We ran r²SCAN on orthorhombic SrGa$_2$O$_4$ [No. 62] and found that its formation energy is -2.36 eV/atom. When tetragonal RaFe$_2$As$_2$ [No. 139] is calculated with r²SCAN, the formation energy is -0.62 eV/atom. We ran r²SCAN on TbDyTe2 [R-3m] and found that its formation energy is -1.52 eV/atom. We ran r²SCAN on rhombohedral Ca$_3$LaTa$_4$C$_2$N$_6$ [No. 166] and found that its formation energy is -1.16 eV/atom. When monoclinic Bi$_2$O(SeO$_4$)$_2$ [No. 12] is calculated with r²SCAN, the formation energy is -0.96 eV/atom. We ran r2SCAN+rVV10 on Ag2Ga2Te3Se [C2] and found that its formation energy is -0.35 eV/atom. When Hf3TaWReB4 [Pm] is calculated with r²SCAN, the formation energy is -0.75 eV/atom. When cubic ScCuGe [No. 216] is calculated with r²SCAN, the formation energy is -0.63 eV/atom. We ran r²SCAN on dibasic lead sulfate (Pb$_3$O$_2$(SO$_4$)) [No. 11] and found that its formation energy is -1.47 eV/atom. Measurements on it find a formation enthalpy of -334.4 kcal/mol (298 K). When trigonal Ti$_2$TaS$_6$ [No. 162] is calculated with r²SCAN, the formation energy is -1.41 eV/atom. We ran r2SCANh on Li2CaSnGeTe4 [Cm] and found that its formation energy is -0.86 eV/atom. We ran r²SCAN on orthorhombic NbTcB$_2$ [No. 38] and found that its formation energy is -0.60 eV/atom. We ran r²SCAN on tetragonal LiSiBO$_4$ [No. 82] and found that its formation energy is -2.77 eV/atom. When orthorhombic AlSiS$_3$ [No. 36] is calculated with optB88-vdW, the formation energy is -0.89 eV/atom. We ran r2SCAN+rVV10 on monoclinic Rb$_2$GeSbOS$_3$I [No. 4] and found that its formation energy is -1.09 eV/atom. We ran r²SCAN on rhombohedral Ba$_6$Gd$_2$Mo$_3$O$_{18}$ [No. 148] and found that its formation energy is -2.98 eV/atom. We ran r2SCAN+rVV10 on tetragonal Mn$_6$Al$_6$Si$_5$ [No. 139] and found that its formation energy is -0.30 eV/atom. When BaNiO3 [Pnma] is calculated with HSE, the formation energy is -1.75 eV/atom. We ran r²SCAN on hexagonal Ta$_2$ZnC [No. 194] and found that its formation energy is -0.45 eV/atom. When trigonal Ir$_2$WO$_6$ [No. 150] is calculated with r2SCAN+U, the formation energy is -1.38 eV/atom. When monoclinic Ac$_2$CrO$_6$ [No. 15] is calculated with r2SCAN+U, the formation energy is -3.02 eV/atom. When Gd2S3-type Y$_2$O$_3$ [No. 62] is calculated with r²SCAN, the formation energy is -3.77 eV/atom. Experiment gives Y2O3 (C) a formation enthalpy of -1905.3 kJ/mol (298 K). We ran r²SCAN on monoclinic ordered Cs$_{1.5}$K$_{0.5}$ReN$_3$ [No. 8] and found that its formation energy is -0.47 eV/atom. When monoclinic Ge$_3$Se$_2$S [No. 11] is calculated with r2SCAN+rVV10, the formation energy is -0.23 eV/atom.